Mg2Cd3Se3Te2 [R3m], -4.5% biaxial strain in the (10-10) plane by GGA-PBEsol => V/N 28.5 Å^3/atom
gadolinium(III) oxide [P63/mmc, no. 194] by r²SCAN => bulk modulus B 137 GPa [lab value: Gd2O3 (cubic C-type, Ia-3): bulk modulus 134 GPa (pressure derivative fixed at 4)]
Hg2BiSbO6 [R-3, no. 148] by GGA-PBEsol => reciprocal of the direction-averaged inverse hole effective mass 1.040 mₑ, median optical excitation energy 5.235 eV
NaCuSe [Cmme, no. 67], -2% biaxial strain in the (001) plane by HSE06+BSE => reflectance R at λ = 589 nm 18.75 %, n at 589 nm 2.527
VSi2C3 [Cm, no. 8] by SevenNet-l3i5 (machine-learned potential) => enthalpy of formation -0.06 eV atom⁻¹
Ta2MnPd9 [I4/mmm, no. 139], -2.4% uniaxial strain along [100] by HSE (remark: not the ground state) => net magnetic moment μ 0.43 Bohr magnetons per atom
ScCsSe2O8 [P-3m1, no. 164], on the lattice of ScTlSe2O8 by r²SCAN => median optical excitation energy 10.61 eV
ZrIn2Ga [I4/mmm, no. 139] by GGA-PBEsol => electronic density of states near the Fermi level (within about 0.2 eV) 0.306 states/eV per atom, ⟨v_F⟩ 7.091 10⁵ m/s
C2H8FN4O4P [Cc, no. 9] by r²SCAN+D3(BJ) (remark: without LO-TO splitting) => highest Γ-point phonon frequency 3599 cm^-1
ScAg5As [P4/mmm, no. 123], +1% biaxial strain in the (001) plane by r²SCAN+SOC => electronic density of states near the Fermi level (within about 0.2 eV) 0.483 states/eV per atom, strain-induced change in total energy 1.033 meV atom⁻¹, average of the two in-plane principal stresses (tension taken as positive) 0.722 GPa
YGeTaO6 [P312, no. 149] by HSE => calculated E_g (direct) 5.207 eV, reciprocal of the direction-averaged inverse hole effective mass 2.019 mₑ, median optical excitation energy 10.81 eV
Ti3Te4 [R-3, no. 148] by GGA-PBEsol => bulk modulus B 33 GPa
ZnCd4S4Se [P1, no. 1], -1% uniaxial strain along [010] by HSE => calculated energy gap 2.11 eV
SrBi2O6 [P-31m], +3% uniaxial strain along [11-20] by DD-r²SCANH => calculated E_g (direct) 3.403 eV, median optical excitation energy 9.352 eV
Mg3Hg4Se2Te5 [R3m], at 2 GPa by HSE => dilatation ΔV/V -4.292 %
TaIrO4 [Pmn21, no. 31] by MACE-MPA-0 (machine-learned potential) => lowest optical phonon frequency at Γ (imaginary shown as negative) 41.32 cm^-1
In4Sb3PS4 [Cm, no. 8], on the lattice of In4As3PS4 by GGA-PBEsol => average nearest-neighbor distance ⟨d_NN⟩ 2.556 Å, average distance from the Sb site to the atoms in its nearest-neighbour shell 2.776 Å
MgZnO2 [Pna21, no. 33] by r²SCAN => V/N 11.8 Å^3/atom
Ag4PbBi [F-43m] by HSE => calculated energy gap 0.00 eV
Ti2Ni4SnGa [P4/mmm] by MS1 => V/N 13.4 Å^3/atom
sulfur(IV) oxide [Aea2, no. 41] by DD-r²SCANH => calculated energy gap 7.28 eV
Be5Fe [F-43m], spins alternating (001) planes by r²SCAN => net magnetic moment μ 0.00 Bohr magnetons per atom
HgZn3Se3Te [R3m, no. 160] by PET-OMAD-S (machine-learned potential) => polycrystalline shear modulus in the Voigt-Reuss-Hill approximation 21.75 GPa, Young's modulus (Voigt–Reuss–Hill average) 57.63 GPa, stiffness matrix element C11 87.05 GPa, stiffness matrix element C12 39.07 GPa, stiffness matrix element C13 35.17 GPa, stiffness matrix element C33 102.0 GPa
SnV2S5Te [P3m1], +1% biaxial strain in the (0001) plane by r²SCAN+D3(BJ) => a 3.438 Å, c 18.07 Å, mass per unit volume 4.563 g/cm³, average nearest-neighbor distance ⟨d_NN⟩ 2.493 Å, shortest V–neighbor distance in the first coordination shell 2.359 Å, maximum distance from V to its first-shell neighbors 2.439 Å
Mn2GeCl6 [P-31m, no. 162] by HSE => largest local spin magnetic moment μ_spin 4.571 μB
diindium tritelluride [Cmc21, no. 36], +0.5% biaxial strain in the (001) plane by rev-vdW-DF2 => strain-induced change in total energy 0.277 meV atom⁻¹, average of the two in-plane principal stresses (tension taken as positive) 0.265 GPa
Co2Se [Cmcm, no. 63] by rev-vdW-DF2 => mass per unit volume 7.177 g/cm³, average nearest-neighbor distance ⟨d_NN⟩ 2.354 Å, a 3.506 Å, b-axis length 14.63 Å, c 3.551 Å, average Se-site bond length (4 nearest neighbors) 2.355 Å
GeMoF6 [R-3, no. 148] by HSE => net magnetic moment μ 0.25 Bohr magnetons per atom
BeHg3S4 [P-43m, no. 215] by r²SCAN => electron effective mass m* 0.11 mₑ
Ta4InSnC2 [P-6m2, no. 187] by PET-OMAD-S (machine-learned potential) (remark: without LO-TO splitting) => highest Γ-point phonon frequency 664 cm^-1
Zr8V [I4/mmm, no. 139] by GGA-PBEsol => V/N 20.9 Å^3/atom
Cr5Si [P-3m1, no. 164], on the lattice of Fe5Si by mBEEF => electronic density of states near the Fermi level (within about 0.2 eV) 0.824 states/eV per atom